r2SCAN meta-GGA run on wurtzite GaN (P63mc), Al on Ga's site next to interstitial N, charge +3, C3v symmetry, local vibrational mode: the 2nd highest of 6, 2-fold degenerate (remark: may lie within the host's longitudinal optical band) finished: share of the mode's kinetic energy (on an N 1.86 Å from the defect's Al, the highest in share of 3 such) = 0.19, share of the mode's kinetic energy (on an N 1.86 Å from the defect's Al, the 2nd highest in share of 3 such) = 0.19, share of the mode's kinetic energy (on the defect's Al) = 0.19, share of the mode's kinetic energy (on an N 1.86 Å from the defect's Al, the 3rd highest in share of 3 such) = 0.19